Within transition-state theory with Eckart tunneling on PBE0-D3(BJ)//ωB97X-D3(BJ), the gas-phase oxidative addition IrCl(CO)3 + H2O → IrH(OH)Cl(CO)3 (remark: the same calculation in ωB97M-V missed its lab check on rates; may be far slower at low pressure) is found to have a log10 k at 100 °C (high-pressure limit, k in cm³ molecule⁻¹ s⁻¹) of -38.2, a log10 k at 200 °C (high-pressure limit, k in cm³ molecule⁻¹ s⁻¹) of -33.0, a log10 k at 300 °C (high-pressure limit, k in cm³ molecule⁻¹ s⁻¹) of -29.6 and a log10 k at 400 °C (high-pressure limit, k in cm³ molecule⁻¹ s⁻¹) of -27.1.
Within PW6B95-D3(BJ)//ωB97X-D3(BJ), the gas-phase ligand exchange Cu(dmap)2 + Si2H6 → CuH(dmap) + CH3N(CH3)CH2CH(CH3)OSiH2SiH3 (dmap: 1-dimethylamino-2-propoxide) (remark: not checked against measurements; the saddle lies below the separated products) is found to have an enthalpy of activation at 298 K (doublet pathway, from separated reactants) of 10.6 kJ/mol.
Within ωB97M-V//ωB97X-D3(BJ), gaseous GaMe2(tBu) (name: (tert-butyl)dimethylgallium) is found to have an energy change on structural relaxation of the cation after vertical ionization of -0.95 eV.
CH3C(C)CHC(CH)CH3(ads) → CH3C(CH)CHC(C)CH2(ads) + H(ads) on the Ru(10-15) surface was studied in optB88-vdW//rev-vdW-DF2 (remark: the same calculation in rev-vdW-DF2 missed its lab check), where its intrinsic activation energy of the surface step, from the adsorbed reactant equals 0.12 eV.
interstitial O at the (011) twin boundary in MnP-type NiSi (one solute atom per 0.66 nm²) was studied in RPBE (remark: not checked against measurements), where its Rice-Wang change in work of separation per solute atom, solute left in its as-cleaved position (negative if embrittling) equals -2.49 eV.
Al on N's site in HfN in Fm-3m was studied in optB86b-vdW on r2SCAN geometries (remark: not checked against measurements), where its dissolution energy of Al with bulk Al and N2 as reference states equals 8.40 eV.
Within r2SCAN+rVV10//rev-vdW-DF2, CH4 on Ir(211) (remark: the same calculation in rev-vdW-DF2 missed its lab check) is found to have an adsorption energy ΔE_ads (exothermic negative) of -0.36 eV.
Within r2SCAN+rVV10//rev-vdW-DF2, HCHO* → CH2* + O* on the Si-terminated tetragonal WSi2(112) surface (remark: the same calculation in rev-vdW-DF2 missed its lab check; the surface itself rearranges) is found to have an intrinsic activation energy of the surface step, from the adsorbed reactant of 0.90 eV and a transition-state energy referenced to the vapour-phase reactant of -1.20 eV.
An O atom (in C3H8AlO2; bonded to C and Al; accepting an H bond from O) of the adsorbed product of the step O-AlMe(OiPr)* + H2O → O-Al(OH)(OiPr)* + CH4 (earlier: AlMe2(OiPr) monomer binds at O-H and loses Me as CH4) on SiO2(101) (α-cristobalite, single SiOH: 4.9 nm⁻²) (θ = 0.61 nm⁻²) was studied in PBEsol ΔSCF on r2SCAN+rVV10 geometries (remark: its lab check passed, but had no case like this; the product may have lower forms), where its O 1s core-level binding energy (CLBE, from the surface's pre-adsorption vacuum level, aligned to one measured peak) equals 536.97 eV and its ΔEB(O 1s) relative to the substrate line equals -0.97 eV.
S substituting for Si at the Σ3 (112)[1-10] symmetric tilt grain boundary in fluorite CoSi2 (2.89 solute atoms per nm²) was studied in PBEsol + Landauer transport (remark: the same calculation in r2SCAN missed its lab check on pure metals' clean boundaries; the solute changed the boundary's structure; may not be converged), where its additional specific resistance due to the solute equals -0.29 fΩ m², its AR equals 1.32 fΩ m², its mean electron reflectivity equals 51.9 % and its Landauer–Büttiker conductance per unit area equals 0.3938 ×10¹⁵ S/m².
Within B2GP-PLYP-D3(BJ)//ωB97X-D3(BJ), F⁻ production by DEA to gas-phase SiH2FBr with SiH2Br as the neutral fragment (remark: not checked against measurements) is found to have a thermodynamic threshold energy at 0 K of 3.11 eV.
Within r2SCAN+rVV10, a free-standing ZrO2 slab (parent phase: polar orthorhombic Pca21, orientation: (101), cation layers: 8) (polar along c, each face carrying 2 × 2 F in place of 2 O per 37 Å²) (remark: not checked against measurements; it may have no barrier to the lower form; only metastable) is found to have an out-of-plane distance between metal-ion layers 1 and 2, numbered from the positively poled face of 1.519 angstrom, an out-of-plane distance between metal-ion layers 2 and 3, numbered from the positively poled face of 2.059 angstrom, an out-of-plane distance between metal-ion layers 3 and 4, numbered from the positively poled face of 1.776 angstrom, an out-of-plane distance between metal-ion layers 4 and 5, numbered from the positively poled face of 1.873 angstrom, an out-of-plane distance between metal-ion layers 5 and 6, numbered from the positively poled face of 1.825 angstrom and an out-of-plane distance between metal-ion layers 6 and 7, numbered from the positively poled face of 1.875 angstrom.
(Be, Ti)-codoped w-AlN with Be on 8.33% and Ti on 8.33% of cation sites (stress-free, Al40Be4Ti4N48 SQS supercell, one configuration, monodomain) was studied in LDA (remark: not checked against measurements), where its elastic stiffness constant C11 equals 372 GPa, its elastic stiffness constant C12 equals 146 GPa, its elastic stiffness constant C13 equals 124 GPa, its elastic stiffness constant C33 equals 315 GPa and its elastic stiffness constant C44 equals 109 GPa.
Within ωB97X-D3(BJ), the reactant complex of the gas-phase protolysis MoF5 + HCl → MoClF4 + HF (doublet) is found to have a r(H–F) for the bond made in the reaction of 2.49 angstrom and a H–F Mayer BO (bond made in the reaction) of 0.00.
RuO4 adsorbed on TiN(111), with a full layer of NH in the places of the next N (coverage 1.08 per nm², intact) was studied in vdW-DF2 (remark: not checked against measurements; an idealized termination; a bond of the surface opens), where its adsorbate binding energy Eb (more negative = stronger binding) equals -3.02 eV.
orthorhombic TaReSi in Ima2, no. 46 (structure optimized with r2SCAN, axes chosen so that b > a > c) was studied in r2SCAN with spin–orbit coupling + Boltzmann transport with a constant relaxation time (remark: the same calculation in r2SCAN missed its lab check on Hall coefficients for a constant mean free path), where its ordinary Hall coefficient for B ∥ a and ωcτ ≪ 1 at 295 K (RH < 0 for electrons) equals 11.0 ×10⁻¹⁰ m³/C, its ordinary Hall effect (OHE) coefficient in a weak b-axis magnetic field at 295 K (negative for electrons) equals -15.2 ×10⁻¹⁰ m³/C, its low-field ordinary Hall coefficient RH at 295 K for B ∥ c equals -6.43 ×10⁻¹⁰ m³/C and its ordinary Hall coefficient R0 in the weak-field limit at 295 K, averaged over directions (negative for electron-like carriers) equals -3.55 ×10⁻¹⁰ m³/C.
an Be atom inserted into amorphous WN (initially placed in the largest voids and relaxed, averaged over sites) was studied in r²SCAN (remark: a learned potential made the glass), where its Be magmom at the transition state of the easiest hop equals 0.0 μ_B and its distance between Be and the closest neighboring atom at the saddle point of the lowest-barrier jump equals 1.64 angstrom.
An O interstitial (O_i) in monoclinic HfO2 (N↑ − N↓ equivalent to 1 μB at q = -1 and 0 μB at q = -2) was studied in HISS (remark: one charge is never the lowest (negative U); such barriers missed their lab check, and real ones can be far lower), where its Eb,n (classical, CC diagram, q = -1 before capture) equals 0.41 eV and its Marcus-theory energy barrier to electron capture, initial charge -1 equals 0.56 eV.
the reaction CH3C(O)CH2O* + O* → CH2C(O)CH2O* + OH* on the Cu(111) surface was studied in RPBE//rev-vdW-DF2 (remark: not checked against measurements), where its reaction energy with each species adsorbed separately equals 0.38 eV.
Within GGA-PBEsol, the band of the Si-H stretch of SiH bonded to two C and Si (one mode per cell) at the reacting site after the step C2H2(g) → C2H2* (at the two atoms of one dimer (bare Si and bare Si)) on otherwise H-covered 3C-SiC(001)-2×1 (1.5 nm² surface cell) (remark: not checked against measurements; the product may have lower forms) is found to have an out-of-plane IR intensity per cell of 12 km/mol.
an isolated neutral Zr–Ag atom pair (lowest state found, E_int/Vnn, with Vnn the nuclear repulsion energy) was studied in scalar-relativistic r2SCAN (remark: not checked against measurements), where its interatomic screening function at 0.3 Å separation equals 0.123, its interatomic screening function at 0.35 Å separation equals 0.0981, its interatomic screening function at 0.4 Å separation equals 0.0783, its interatomic screening function at 0.45 Å separation equals 0.0621, its interatomic screening function at 0.5 Å separation equals 0.0503 and its interatomic screening function at 0.6 Å separation equals 0.0345.
Within r2SCAN+rVV10, the reaction Si-H* + TiBr4 → Si-Br* + TiHBr3 on Si(100)-(2×1):H with one H per dimer atom (surface cell area 1.18 nm²) is found to have a length of the new Si-Br bond in the product of 2.25 angstrom.
3C-SiC (F-43m) with In on 1.56% of the C sites (7.6×10²⁰ cm⁻³) (periodic array of neutral dopants, at the undoped r2SCAN lattice, no spin-orbit coupling) was studied in TASK on r2SCAN geometries (remark: not checked against measurements), where its calculated mean energy of the second-lowest minority-spin impurity band in the gap (above the valence band edge) equals 1.89 eV, its calculated bottom of the second-lowest minority-spin impurity band in the gap (above the valence band edge) equals 1.73 eV, its calculated top of the second-lowest minority-spin impurity band in the gap (above the valence band edge) equals 2.08 eV, its filling of the second-lowest minority-spin impurity band in the gap equals 51 %, its share on In of the second-lowest minority-spin impurity band in the gap equals 31 % and its projection of the second-lowest minority-spin in-gap impurity band onto the atoms adjacent to In equals 25 %.
the elementary step SiHF2* + * → SiF2* + H* on NbSi2(10-12) with Si termination was studied in r2SCAN+rVV10//rev-vdW-DF2 (remark: the same calculation in rev-vdW-DF2 missed its lab check), where its intrinsic activation energy of the surface step, from the adsorbed reactant equals 0.25 eV.